P vacancy near the interface of HfO2 on InP(001) with In surface termination, 2.0 Å into the InP from interface 2, the lower cation-terminated (001) face of InP against HfO2, at a site bonded to 4 In / HSE (remark: one site in one model; one charge is only metastable; the defect moves or rebonds away from this site; includes a wider rearrangement of the stack; not converged with the cell's size; this method missed its lab check) / (-3/-4) charge transition level above the VBM of amorphous HfO2 3.77 eV / trap level (-3/-4) below E_C of a-HfO2 1.79 eV
near-interface oxygen vacancy in a-HfO2/a-Al2O3, 5.5 Å from interface 1 on the amorphous HfO2 side / TASK (remark: one site in one model; a lower structure may be missing; the same calculation in HSE06 missed its lab check) / (+2/0) charge transition level above the VBM of amorphous HfO2 4.00 eV
near-interfacial V_O defect with one S atom added, a-HfO2 on a-SiO2, 1.2 Å from interface 1 on the amorphous HfO2 side / TASK (remark: one site in one model; a metastable level in HSE06; the passivant doesn't stay bonded at the defect; the defect moves or rebonds away from this site; includes a wider rearrangement of the stack; an unsure charge correction; the same calculation in HSE06 missed its lab check) / (+6/+5) charge transition level above the VBM of amorphous HfO2 1.85 eV